DFT results

C2H4N2S2 in P21/c was studied in LDA, where its calculated band gap equals 2.01 eV.
CaSnI4 in C2/m was studied in rev-vdW-DF2, where its average electron effective mass equals 0.40 m0.
monoclinic NiCo2Se4 in C2/m was studied in PBEsol, where its volume per atom equals 15.6 Å³/atom.
Within r2SCAN, Ir2RhSe8 in P-1 (remark: doubtful: a label or description may not fit the structure that was computed) is found to have a length of lattice vector a of 6.014 Å and a lattice constant b of 6.016 Å.
Within r2SCAN, CdTiN2 in P3m1 is found to have a mass per unit volume of 6.468 g/cc, a mean NN distance of 2.090 Å, a length of lattice vector a of 3.129 Å, a unit cell dimension c of 5.703 Å and an avg. NN distance at the Cd site (4 neighbors) of 2.268 Å.
Within PBEsol, VFePdNi in P2/m is found to have a density of states within about 0.2 eV of the Fermi energy of 0.948 states/eV per atom, a Fermi velocity averaged over the Fermi surface of 2.761 10⁵ m/s, an electron spin polarization in an energy window around EF of -6.85 %, a Voigt–Reuss–Hill shear modulus of 97.76 GPa, a Young's modulus E in the Hill approximation of 253.0 GPa and a largest on-site spin moment of 2.480 μ_B.
Within PET-OMat-S (machine-learned potential), Cr5Fe in Cmmm is found to have a bulk modulus B of 185 GPa.
Within rVV10, C2H8CdI2N4Te2 in P2_1/c is found to have a volume per atom of 17.8 Å³/atom.